First-principles data

| Crystal | Functional | Remark | Result |
|---|---|---|---|
| La$_{0.5}$Bi$_{0.5}$GaO$_3$/Na$_{0.5}$Ag$_{0.5}$Ta$_{0.25}$Nb$_{0.75}$O$_3$ heterostructure (substrate: SrTiO$_3$(001)) | a dielectric-dependent hybrid with spin–orbit coupling | - | VBO (La$_{0.5}$Bi$_{0.5}$GaO$_3$ − Na$_{0.5}$Ag$_{0.5}$Ta$_{0.25}$Nb$_{0.75}$O$_3$) -0.183 eV; theoretical band gap of La$_{0.5}$Bi$_{0.5}$GaO$_3$ 4.110 eV; theoretical band gap of Na$_{0.5}$Ag$_{0.5}$Ta$_{0.25}$Nb$_{0.75}$O$_3$ 2.681 eV |
| BiGaO$_3$/PbHf$_{0.5}$Ge$_{0.5}$O$_3$ heterostructure (substrate: PbHf$_{0.5}$Ge$_{0.5}$O$_3$(001)) | a dielectric-dependent hybrid with spin–orbit coupling | - | VBO (BiGaO$_3$ − PbHf$_{0.5}$Ge$_{0.5}$O$_3$) 0.073 eV; theoretical band gap of BiGaO$_3$ 2.982 eV; theoretical band gap of PbHf$_{0.5}$Ge$_{0.5}$O$_3$ 3.421 eV |
| BiGaO$_3$/KTaO$_3$ heterostructure (substrate: BiGaO$_3$(001)) | a dielectric-dependent hybrid with spin–orbit coupling | - | VBO (BiGaO$_3$ − KTaO$_3$) 0.981 eV; theoretical band gap of BiGaO$_3$ 3.294 eV; theoretical band gap of KTaO$_3$ 3.871 eV |
| Zn$_{0.9375}$Cd$_{0.0625}$Se/AlP$_{0.8125}$Sb$_{0.1875}$ heterostructure (substrate: Ge(110)) | HSE06 with spin–orbit coupling | - | VBO (Zn$_{0.9375}$Cd$_{0.0625}$Se − AlP$_{0.8125}$Sb$_{0.1875}$) -0.617 eV; theoretical band gap of Zn$_{0.9375}$Cd$_{0.0625}$Se 2.235 eV; theoretical band gap of AlP$_{0.8125}$Sb$_{0.1875}$ 1.595 eV |
| LaAl0.5Sc0.5O3/NaTa0.5Nb0.5O3 on NaTa0.5Nb0.5O3(001) | a dielectric-dependent hybrid with spin–orbit coupling | - | VBO (LaAl$_{0.5}$Sc$_{0.5}$O$_3$ − NaTa$_{0.5}$Nb$_{0.5}$O$_3$) 0.100 eV; theoretical band gap of LaAl$_{0.5}$Sc$_{0.5}$O$_3$ 6.534 eV; theoretical band gap of NaTa$_{0.5}$Nb$_{0.5}$O$_3$ 3.959 eV |
| La$_{0.5}$Bi$_{0.5}$InO$_3$/SrZrO$_3$ heterostructure (substrate: SrZrO$_3$(001)) | a dielectric-dependent hybrid with spin–orbit coupling | - | VBO (La$_{0.5}$Bi$_{0.5}$InO$_3$ − SrZrO$_3$) 0.994 eV; theoretical band gap of La$_{0.5}$Bi$_{0.5}$InO$_3$ 3.989 eV; theoretical band gap of SrZrO$_3$ 5.925 eV |
| KTa$_{0.75}$Nb$_{0.25}$O$_3$/La$_{0.5}$Bi$_{0.5}$ScO$_3$ heterostructure (substrate: La$_{0.5}$Bi$_{0.5}$ScO$_3$(001)) | a dielectric-dependent hybrid with spin–orbit coupling | - | VBO (KTa$_{0.75}$Nb$_{0.25}$O$_3$ − La$_{0.5}$Bi$_{0.5}$ScO$_3$) -0.696 eV; theoretical band gap of KTa$_{0.75}$Nb$_{0.25}$O$_3$ 3.347 eV; theoretical band gap of La$_{0.5}$Bi$_{0.5}$ScO$_3$ 3.841 eV |
| PbSnO$_3$/KTa$_{0.25}$Sb$_{0.75}$O$_3$ heterostructure (substrate: PbSnO$_3$(001)) | a dielectric-dependent hybrid with spin–orbit coupling | - | VBO (PbSnO$_3$ − KTa$_{0.25}$Sb$_{0.75}$O$_3$) 0.799 eV; theoretical band gap of PbSnO$_3$ 3.003 eV; theoretical band gap of KTa$_{0.25}$Sb$_{0.75}$O$_3$ 2.384 eV |
| BaZrO$_3$/BaSnO$_3$ heterostructure (substrate: BaZrO$_3$(001)) | a dielectric-dependent hybrid with spin–orbit coupling | - | VBO (BaZrO$_3$ − BaSnO$_3$) 0.091 eV; theoretical band gap of BaZrO$_3$ 5.163 eV; theoretical band gap of BaSnO$_3$ 2.642 eV |
| LaGa0.75Sc0.25O3/Ba0.5Sr0.5TiO3 on SrTiO3(001) | a dielectric-dependent hybrid with spin–orbit coupling | - | VBO (LaGa$_{0.75}$Sc$_{0.25}$O$_3$ − Ba$_{0.5}$Sr$_{0.5}$TiO$_3$) -0.328 eV; theoretical band gap of LaGa$_{0.75}$Sc$_{0.25}$O$_3$ 6.551 eV; theoretical band gap of Ba$_{0.5}$Sr$_{0.5}$TiO$_3$ 3.300 eV |
| In$_{0.1875}$Al$_{0.5}$Ga$_{0.3125}$N/GaN heterostructure (substrate: GaN(0001)) | HSE06 with spin–orbit coupling | this method failed a lab check: barrier for holes | VBO (In$_{0.1875}$Al$_{0.5}$Ga$_{0.3125}$N − GaN) -0.131 eV |
| MgS$_{0.625}$Se$_{0.375}$/GaAs$_{0.75}$Sb$_{0.25}$ heterostructure (substrate: InP(110)) | HSE06 with spin–orbit coupling | - | VBO (MgS$_{0.625}$Se$_{0.375}$ − GaAs$_{0.75}$Sb$_{0.25}$) -2.297 eV; theoretical band gap of MgS$_{0.625}$Se$_{0.375}$ 3.582 eV; theoretical band gap of GaAs$_{0.75}$Sb$_{0.25}$ 0.501 eV |